DFT results

We ran DFT (r2SCAN) on phosphorus incorporated on the oxygen sublattice (P<sub>O</sub>) in monoclinic HfO<sub>2</sub> (space group P2<sub>1</sub>/c, monoclinic) (O site, CN = 4 (Hf), d<sub>avg</sub> = 2.20 Å, M = 0 μB (q = +3), 1 μB (q = +2), metastable at q = +2) (remark: it has rearranged away from the named sites; one charge is never the lowest (negative U); from an extrapolated curve; such barriers missed their lab check, and real ones can be far lower) and found that its classical activation energy for electron capture at charge +3, from the CC diagram is 0.00 eV and its Marcus electron-capture barrier, q = +3 is 0.00 eV.
When the reaction Si2* → 2 Si* on Al-terminated γ-TiAl(110) is calculated with rev-vdW-DF2 (remark: not checked against measurements), the ΔE of reaction with adsorbates at infinite separation is 0.51 eV.
When a C atom (in a molecule with no bond to the surface; bonded to 3 H and O) of intact adsorbed SiMe3(OMe) on a-SiO<sub>2</sub> (4.1 OH/nm²) (θ = 0.69 nm⁻²) is calculated with PBEsol ΔSCF on r2SCAN+rVV10 geometries (remark: not checked against measurements; one small patch, and a learned potential made the glass; the surface is metastable, as it has a lower form), the core-level C 1s binding-energy shift (relative to C bonded to 3 H and O in gaseous SiMe3(OMe)) is -0.45 eV.
We ran ωB97X-D3(BJ) on gaseous TaCl3(NMe2) (name: trichloro(dimethylamido)tantalum) and found that its Hirshfeld charge on Ta is 0.54 e, its least positive Hirshfeld charge at a single Cl center is -0.19 e, its max. Hirshfeld charge on one Cl atom is -0.18 e, its net charge on the dimethylamino ligand from Hirshfeld population analysis is 0.02 e, its Ta Hirshfeld spin population is 0.80 and its lowest Hirshfeld atomic spin density among the Cl atoms is 0.05.